LDA on r2SCAN+rVV10 geometries run on a free-standing (111) film of 5 cation layers cut from polar orthorhombic (Pca21) Hf0.5Zr0.5O2, polar axis c, Hf and Zr in alternate planes, with 2 × (O replaced by NH) on each face per 45 Å² cell (remark: not checked against measurements; sensitive to the arrangement of H) finished: vacuum level at the polarization's positive face minus that at its negative face = -1.40 eV
LDA on r2SCAN+rVV10 geometries run on unsupported 5-cation-layer (111) slab cleaved from ferroelectric o-HfO₂ (Pca21), polar axis: c, adsorbed H₂O: 1 per face, cell area: 45 Å² (remark: not checked against measurements; sensitive to the arrangement of H) finished: vacuum level at the polarization's positive face minus that at its negative face = -1.88 eV
r2SCAN on r2SCAN+rVV10 geometries run on unsupported 6-cation-layer (001) slab cleaved from ferroelectric o-ZrO₂ (Pca21), polar axis c, each side gains 2 HCl for every 27 Å² cell, face names follow the film's polarization when cut (remark: not checked against measurements; the film left that phase as it relaxed, and what it became depends on the search; sensitive to the arrangement of H) finished: vacuum level at the polarization's positive face minus that at its negative face = -0.01 eV